First-principles data

| compound | symmetry | functional | result |
|---|---|---|---|
| CdS | I4/m | HSE06 | lowest optical phonon at the zone centre (negative if imaginary) 36.61 cm⁻¹ |
| Sc2MoAl2Ga | C2/m | r2SCAN-L | density of states within about 0.4 eV of the Fermi level 0.701 states/eV per atom; energy of mixing from Sc2MoAl3 and Sc2MoGa3 in the R-3m structure -5.708 meV/atom |